DFT results

LiNbO3 (R3c), (11-20) surface, LiNbO3-type structure, 15.4 Å slab, relaxed in the 1×1 cell, a corrugated cut whose sides interlock by 0.73 Å, with O outermost on both sides, for the outermost O atom
functional: r2SCAN meta-GGA
remark: a lower structure may be missing
z − z_bulk (z along the outward surface normal): -0.02 Å
in-plane shift Δr_∥ from the bulk lattice site: 0.61 Å
Bader effective charge Q: -0.94 e
shortest oxygen-niobium distance: 1.717 Å

moly disilicide, surface step with line direction [001] on the (110) plane, C11b structure, unreconstructed, one layer high, from the vicinal (210) surface with terraces 6.8 Å wide, for the Mo atom with 6 neighbours within 3.13 Å
functional: DFT (PBEsol)
displacement u_⊥ from the bulk lattice site (normal to the vicinal plane, positive outwards): -0.14 Å
mean signed deviation of bond lengths from their bulk values: -3.3 %
mean energy of the filled d states (E_F set to zero): -2.12 eV

molybdenum (Im-3m, cubic), surface step with line direction [-111] on the (211) plane, unreconstructed, one layer high, from the vicinal (312) surface with terraces 6.6 Å wide, for the Mo atom with 10 neighbours within 3.25 Å
functional: DFT (PBEsol)
displacement u_⊥ from the bulk lattice site (normal to the vicinal plane, positive outwards): -0.09 Å
mean signed deviation of bond lengths from their bulk values: -1.7 %
mean energy of the filled d states (E_F set to zero): -2.38 eV

NiAl (Pm-3m), step along [011] on the Al-ended (100) surface, unreconstructed, one layer high, from the vicinal (3 -1 1) surface with terraces 6.1 Å wide, lowest-energy edge termination in PBEsol at midway chemical potentials, whose least coordinated atom is Al with 7 neighbours, with 1 fewer Al atom per period than the crystal and its terraces would have, for the Ni atom with 12 neighbours within 2.98 Å
functional: DFT (PBEsol)
displacement u_⊥ from the bulk lattice site (normal to the vicinal plane, positive outwards): 0.06 Å
mean signed deviation of bond lengths from their bulk values: -0.4 %
mean energy of the filled d states (E_F set to zero): -2.28 eV

NiSi (Pnma), (101) surface, MnP-type structure, axes b < a < c, 18.8 Å slab, relaxed in the 1×1 cell, cut between atomic planes 0.71 Å apart, with Si outermost on both sides, for the outermost Si atom
functional: r2SCAN meta-GGA
z − z_bulk (z along the outward surface normal): -0.24 Å
in-plane shift Δr_∥ from the bulk lattice site: 1.78 Å
Bader effective charge Q: 0.31 e
shortest silicon-nickel distance: 2.259 Å

iridium (Fm-3m, cubic), step kink (step edge ∥ [011]) on the (100) surface, unreconstructed, from the vicinal (11 -2 1) surface with kinks 8.1 Å apart and terraces 9.9 Å wide, mean over the Ir atoms with 7 neighbours within 3.25 Å
functional: DFT (PBEsol)
displacement u_⊥ from the bulk lattice site (normal to the vicinal plane, positive outwards): -0.16 Å
mean signed deviation of bond lengths from their bulk values: -2.5 %
mean energy of the filled d states (E_F set to zero): -2.88 eV

titanium(III) nitride (Fm-3m, cubic), surface step with line direction [011] on the (100) plane, unreconstructed, one layer high, from the vicinal (3 -1 1) surface with terraces 4.5 Å wide, lowest-energy edge termination in PBEsol at midway chemical potentials, whose least coordinated atom is N with 3 neighbours, with 0.5 more N atoms per period than the crystal and its terraces would have, for the N atom with 5 neighbours within 2.53 Å
functional: DFT (PBEsol)
displacement u_⊥ from the bulk lattice site (normal to the vicinal plane, positive outwards): -0.04 Å
mean signed deviation of bond lengths from their bulk values: -0.4 %

barium metatitanate (P4mm, tetragonal), (100) slab, tetragonal perovskite structure, 15.9 Å slab, relaxed in the 1×1 cell, cut between atomic planes 1.99 Å apart, with Ti and O outermost on one side and Ba and O on the other, on the side cut with Ba and O outermost, for the Ba atom 0.03 Å below the outermost atom
functional: r2SCAN meta-GGA
remark: in r2SCAN the structure is unstable, or nearly so, even before it's strained; may depend on the slab's thickness
z − z_bulk (z along the outward surface normal): -0.08 Å
in-plane shift Δr_∥ from the bulk lattice site: 0.02 Å
Bader effective charge Q: 1.56 e
shortest barium-oxygen distance: 2.711 Å

cadmium(II) telluride (F-43m, cubic), (111) slab, 18.9 Å slab, relaxed in the 1×1 cell, cut between atomic planes 2.84 Å apart, with Cd outermost on one side and Te on the other, on the side cut with Cd outermost, for the outermost Te atom
functional: r2SCAN meta-GGA
remark: may depend on the slab's thickness
z − z_bulk (z along the outward surface normal): 0.23 Å
in-plane shift Δr_∥ from the bulk lattice site: 0.10 Å
Bader effective charge Q: -0.52 e
shortest tellurium-cadmium distance: 2.775 Å

RuAl (Pm-3m), step along [1-11] on the (110) surface, unreconstructed, one layer high, from the vicinal (3 2 -1) surface with terraces 6.1 Å wide, for the Ru atom with 12 neighbours within 3.09 Å
functional: DFT (PBEsol)
displacement u_⊥ from the bulk lattice site (normal to the vicinal plane, positive outwards): 0.13 Å
mean signed deviation of bond lengths from their bulk values: 0.5 %
mean energy of the filled d states (E_F set to zero): -2.16 eV

tungsten silicide, surface step with line direction [1-11] on the (110) plane, C11b structure, unreconstructed, one layer high, from the vicinal (2 1 -1) surface with terraces 5.9 Å wide, second lowest-energy edge termination in PBEsol at midway chemical potentials, whose least coordinated atom is Si with 5 neighbours, with 1 more Si atom per period than the crystal and its terraces would have, for the Si atom with 9 neighbours within 3.13 Å
functional: DFT (PBEsol)
displacement u_⊥ from the bulk lattice site (normal to the vicinal plane, positive outwards): 0.16 Å
mean signed deviation of bond lengths from their bulk values: 1.5 %

ceric oxide (Fm-3m, cubic), (111) slab, fluorite-type structure, 15.7 Å slab, relaxed in the 1×1 cell, cut between atomic planes 1.57 Å apart, with O outermost on both sides, for the outermost O atom
functional: r2SCAN meta-GGA
z − z_bulk (z along the outward surface normal): -0.05 Å
in-plane shift Δr_∥ from the bulk lattice site: 0.00 Å
Bader effective charge Q: -1.19 e
shortest oxygen-cerium distance: 2.346 Å

zirconium(IV) carbide (Fm-3m, cubic), (100) slab, 16.5 Å slab, relaxed in the 1×1 cell, cut between atomic planes 2.36 Å apart, with Zr and C outermost on both sides, for the outermost C atom
functional: r2SCAN meta-GGA
z − z_bulk (z along the outward surface normal): -0.03 Å
in-plane shift Δr_∥ from the bulk lattice site: 0.00 Å
Bader effective charge Q: -1.93 e
shortest carbon-zirconium distance: 2.343 Å

Ru (P63/mmc), step along [-12-10] (that of faces tilted towards (0001)) on the (10-11) surface, unreconstructed, terrace ending in a close pair of planes, one layer high, from the vicinal (10-12) surface with terraces 6.0 Å wide, lowest-energy edge termination in PBEsol, whose least coordinated atom is Ru with 7 neighbours, for the Ru atom with 7 neighbours within 3.15 Å
functional: DFT (PBEsol)
displacement u_⊥ from the bulk lattice site (normal to the vicinal plane, positive outwards): -0.15 Å
mean signed deviation of bond lengths from their bulk values: -2.7 %
mean energy of the filled d states (E_F set to zero): -2.60 eV

lead monosulfide (Fm-3m, cubic), (110) slab, 16.9 Å slab, relaxed in the 1×1 cell, cut between atomic planes 2.11 Å apart, with Pb and S outermost on both sides, for the Pb atom 1.94 Å below the outermost atom
functional: r2SCAN meta-GGA
remark: may depend on the slab's thickness
z − z_bulk (z along the outward surface normal): 0.10 Å
in-plane shift Δr_∥ from the bulk lattice site: 0.30 Å
Bader effective charge Q: 1.04 e
shortest lead-sulfur distance: 2.782 Å

scandium trialuminide, open [11-2] step on the (111) surface, L12 structure, unreconstructed, one layer high, from the vicinal (132) surface with terraces 5.8 Å wide, second lowest-energy edge termination in PBEsol at midway chemical potentials, whose least coordinated atom is Al with 6 neighbours, with 0.33 fewer Sc atoms per period than the crystal and its terraces would have, for the Sc atom with 10 neighbours within 3.46 Å
functional: DFT (PBEsol)
displacement u_⊥ from the bulk lattice site (normal to the vicinal plane, positive outwards): 0.03 Å
mean signed deviation of bond lengths from their bulk values: 0.3 %
mean energy of the filled d states (E_F set to zero): -1.49 eV